Task: estimate the DFT-PBEsol result for ZnHgCdSnS4 (Pm) (remark: doubtful).
Answer: hole mass (harmonic mean over directions) 1.411 m_e

Q: What does DFT (r2SCAN) give for NbTaBaF6 (P312) (remark: doubtful)?
A: The hole mass (harmonic mean over directions) is 0.216 m_e.

Task: estimate the DFT (r2SCAN) result for ScAl2GaN4 (Pmm2) (remark: doubtful).
Answer: hole mass (harmonic mean over directions) 0.893 m_e

Q: What does DFT (r2SCAN) give for HgNaSbO4 (I-4)?
A: The hole mass (harmonic mean over directions) is 4.281 m_e.